Computed values

According to DFT (PBEsol), rutile titanium(IV) oxide (under biaxial strain of +1.5% in the (001) plane) (remark: doubtful) has an electron effective mass of 0.81 m_e. When unstrained TiO2 (anatase, I41/amd) is measured, the electron mass is 1 m_e (smallest effective mass, slightly oxygen-deficient). At the rev-vdW-DF2 level, TaWSe<sub>3</sub>Te (space group P3m1) shows a density of states within about 0.2 eV of the Fermi level of 0.569 states/eV per atom.